formula; space group; functional; result
AlInS₂Se; Cc; DFT (r2SCAN); "mean In–neighbor distance (4 nearest neighbors) 2.526 Å; mean Al–neighbor distance (4 nearest neighbors) 2.307 Å"
ordered In₀.₂₅Ga₀.₂₅Al₀.₅P₀.₇₅As₀.₂₅; Cm; DFT (r2SCAN); "mean In–neighbor distance (4 nearest neighbors) 2.559 Å; mean Ga–neighbor distance (4 nearest neighbors) 2.385 Å"
ordered CsIn₀.₅Ga₀.₅Se₂; C2; DFT (r2SCAN); "mean In–neighbor distance (4 nearest neighbors) 2.592 Å; mean Ga–neighbor distance (4 nearest neighbors) 2.435 Å"
Ti₃Ni₃In₂Ga; Amm2; DFT (r2SCAN); mean In–neighbor distance (4 nearest neighbors) 2.592 Å
Al3InP4; Cm; DFT (r2SCAN); "mean In–neighbor distance (4 nearest neighbors) 2.511 Å; mean Al–neighbor distance (4 nearest neighbors) 2.385 Å"
ScInS₃; P2₁/m; HSE06+D3; mean In–neighbor distance (4 nearest neighbors) 2.463 Å
ordered InGa₀.₅Al₀.₅NP; Amm2; DFT (r2SCAN); mean In–neighbor distance (4 nearest neighbors) 2.351 Å